First-principles data

At the r²SCAN on HSE06 geometries level, the Sn–O complex (Sn_In–O_i) in c-indium(III) oxide (charge 0, spin 1/2, on the In site with 6 O at a mean 2.19 Å, about C1 symmetry, nucleus: In with 6 O at 2.13 to 2.31 Å, 3.17 Å from the atom with the most spin) (remark: this charge is never the stable one; the isotropic part lacks core polarization) shows an A_iso(¹¹⁵In) of -59.7 MHz and a ¹¹⁵In dipolar hyperfine coupling T (A∥ = A_iso + 2T) of -1.32 MHz.